DFT results

| Compound | Space group | Functional | Result |
|---|---|---|---|
| C8H10CuN8O6 | No. 2 | r2SCAN+rVV10 | first-neighbor distance r(N–H) 1.01 Å; first-neighbor distance r(C–H) 1.08 Å; first-neighbor distance r(O–N) 1.22 Å; first-neighbor distance r(C–N) 1.32 Å; first-neighbor distance r(Cu–N) 1.97 Å |
| ScAuZnAl | No. 216 | r²SCAN | first-neighbor distance r(Au–Al) 2.80 Å; first-neighbor distance r(Sc–Au) 2.80 Å; first-neighbor distance r(Sc–Zn) 2.80 Å |
| HgThCl6 | No. 148 | r2SCAN+rVV10 | first-neighbor distance r(Hg–Cl) 2.67 Å; first-neighbor distance r(Th–Cl) 2.69 Å |
| Sr8MgAu2 | No. 12 | r²SCAN | first-neighbor distance r(Sr–Au) 3.28 Å; first-neighbor distance r(Sr–Mg) 3.63 Å |
| MgZnAl | No. 189 | r²SCAN | first-neighbor distance r(Zn–Al) 2.59 Å; first-neighbor distance r(Mg–Zn) 2.78 Å |
| TiCoIrSi | No. 216 | r²SCAN | first-neighbor distance r(Co–Si) 2.57 Å; first-neighbor distance r(Ti–Co) 2.57 Å; first-neighbor distance r(Ti–Ir) 2.57 Å |
| C7H6AgNO2 | Pna21 | r2SCAN+rVV10 | first-neighbor distance r(N–H) 1.02 Å; first-neighbor distance r(C–H) 1.08 Å; first-neighbor distance r(C–O) 1.24 Å; shortest C–C bond length 1.38 Å; first-neighbor distance r(Ag–O) 2.12 Å |
| ThCuIn | No. 216 | r²SCAN | first-neighbor distance r(Cu–In) 2.88 Å; first-neighbor distance r(Th–Cu) 2.88 Å |
| Mg4Ag3 | No. 148 | r²SCAN | first-neighbor distance r(Mg–Ag) 2.85 Å; shortest Mg–Mg bond length 2.89 Å |
| Cs3Ac(AsO4)2 | No. 164 | r²SCAN | first-neighbor distance r(As–O) 1.66 Å; first-neighbor distance r(Ac–O) 2.48 Å; first-neighbor distance r(Cs–O) 2.83 Å |
| La3SbAsO | No. 11 | r2SCAN+rVV10 | first-neighbor distance r(La–O) 2.34 Å; first-neighbor distance r(La–As) 3.01 Å; first-neighbor distance r(La–Sb) 3.26 Å |
| Y3RhIn3Ge2 | No. 189 | r²SCAN | first-neighbor distance r(Rh–In) 2.78 Å; first-neighbor distance r(In–Ge) 2.81 Å; first-neighbor distance r(Y–Rh) 2.96 Å |